Computed values

We ran r²SCAN on TaRu3 in Pnma and found that its E<sub>form</sub> is -0.2 eV/atom.
We ran r²SCAN on Pd<sub>6</sub>PtAg<sub>2</sub> in C2/m, No. 12 and found that its E<sub>form</sub> is 0.0 eV/atom.
When SrTm2S4 in Pnma is calculated with r²SCAN, the E<sub>form</sub> is -2.5 eV/atom.
When SrCaHgP<sub>2</sub> in Cmc2<sub>1</sub>, No. 36 is calculated with r2SCAN+rVV10, the E<sub>form</sub> is -1.0 eV/atom.